crystal, case, functional, remark, ⁷⁵As isotropic hyperfine coupling constant a_iso [MHz], ⁷⁵As anisotropic HFCC (A∥ − A_iso)/2 [MHz]
ZB GaAs, "(As(Ga) + B(Ga)) complex, charge +1, spin 1/2, about Cs symmetry, nucleus: As with 1 As at 2.49 Å and 3 Ga at 2.49 Å, 4.15 Å from the atom with the most spin, mean of 2 alike", r²SCAN on HSE06 geometries, the isotropic part lacks core polarization; in a test radical the isotropic part was over 25% off the all-electron value, 34.9, 27.3